DFT results

Crystal, Space group, Case, Theory, Remark, Result
orthorhombic disilicon dinitride oxide, Cmc2₁, "La interstitial, lowest-energy state along the hop path", DFT (r2SCAN), not checked against measurements, "relaxation volume of the defect with charge +3, electron chemical potential at the VBM 6.8 Å3; relaxation volume (charge state +3, electron reservoir at the CBM) 38.7 Å3"
bcc tantalum, -, vacancy, DFT (r2SCAN), the same calculation in PBEsol missed its lab check, "relaxation volume ΔV_rel -8.2 Å3; rate of change of formation energy with (110) in-plane biaxial tensile strain 99 meV/%; slope of defect formation energy vs. axial tensile strain, uniaxial stress in the [100] direction 26 meV/%"
polar orthorhombic hafnia, Pca2₁, "K interstitial, lowest-energy state along the hop path", DFT (r2SCAN), a rival form or path lies close; not checked against measurements, "relaxation volume of the defect with charge +1, electron chemical potential at the VBM 18.7 Å3; relaxation volume (charge state +1, electron reservoir at the CBM) 20.4 Å3"
zinc-blende SiGe, F-43m, "Ga on Si's site next to Sb on Si's site, an ordered alloy, in its lowest form at each charge", DFT (r2SCAN), not checked against measurements, "relaxation volume in charge state 0 16.4 Å3; minimum dE_f/dε over defect orientations for biaxial tensile strain in the (001) plane, charge state 0 -113 meV/%; largest (most positive or least negative) strain derivative of the formation energy among defect orientations, (001) biaxial tension, q = 0 -109 meV/%; dE_f/dε for uniaxial stress ∥ [110] (ε > 0 in tension, q = 0, min. over orientations) -55 meV/%; strain sensitivity of the defect formation energy under [110] uniaxial tensile stress, signed maximum over orientations (q = 0) -52 meV/%"